* Zn2CaK3F9 (P-3m1): r2SCAN shifted to the HSE06 gap threshold energy for direct absorption of 1 per micrometer 7.98 eV, calculated absorption onset relative to the band gap 0.76 eV, threshold energy for direct absorption of 10 per micrometer 9.01 eV, α_direct at λ = 589 nm 0.00 per μm, ideal solar cell efficiency for a 0.5 μm thick absorber with direct absorption only 0.0 %
* NpScNdO6 (P-31c): r2SCAN shifted to the HSE06 gap (remark: 4f levels left out) threshold energy for direct absorption of 1 per micrometer 3.98 eV, calculated absorption onset relative to the band gap 0.09 eV, threshold energy for direct absorption of 10 per micrometer 4.92 eV, α_direct at λ = 589 nm 0.00 per μm, ideal solar cell efficiency for a 0.5 μm thick absorber with direct absorption only 0.0 %